Computed values

When Li2TaNbN2Cl2 (space group P-6m2) (superlattice, 1/1 stacking) is calculated with PET-MAD-S 1.6 (machine-learned potential), the second-order elastic constant C44 is 17.71 GPa and the maximum phonon frequency at Γ (simulation cell) is 634.5 cm⁻¹.
When Ti2TaNbSi2Ge2 (space group Pmm2) (superlattice, 1/1 stacking) is calculated with PET-OMat-S (machine-learned potential), the bulk elastic modulus is 143 GPa.
When a nanosheet of HfSTe (double layer, interlayer rotation 180°, Te–Te eclipsed across the interface) is calculated with rSCAN, the theoretical energy band gap is 0.00 eV.
When rock-salt MgSe (space group Fm-3m) is calculated with PBE+D2, the mean atomic volume is 20.4 Å3/atom.
When In3GaAl2As6 (space group P-4m2) is calculated with PBEsol0, the theoretical energy band gap is 1.87 eV.
We ran PBEsol on Co2AgCuSn4 (space group P2/m) and found that its ρ is 8.705 g cm⁻³, its ⟨dNN⟩ is 2.560 angstrom, its length of lattice vector a is 5.195 angstrom, its length of lattice vector b is 4.017 angstrom, its lattice parameter c is 6.984 angstrom and its angle β between the conventional lattice vectors a and c is 90.06 deg.
We ran SevenNet-l3i5+D3(BJ) (machine-learned potential) on Hf2SnSiO8 (space group Pc) (superlattice, 2/2 stacking) and found that its bulk elastic modulus is 207 GPa.
We ran PBE+D3(BJ) on a nanosheet of InS (double layer, interlayer rotation 180°, S–S eclipsed across the interface) and found that its electron affinity is 4.64 eV.
When CuTaO3 (space group R-3c) is calculated with MACE-MPA-0 (machine-learned potential), the bulk elastic modulus is 206 GPa.
When a nanosheet of SbBiSeTe2 (2L, parallel orientation, Te eclipsing Te) is calculated with PBEsol+D3, the bilayer binding energy is 0.237 J m-2.
We ran HSEsol on a nanosheet of CdF2 (bilayer, 0° twist, F atop Cd) and found that its theoretical energy band gap is 5.40 eV.
We ran PBE+D3(BJ) on a nanosheet of BiAsSe2Te (bilayer, 0° twist, Te atop Bi) and found that its theoretical energy band gap is 0.47 eV.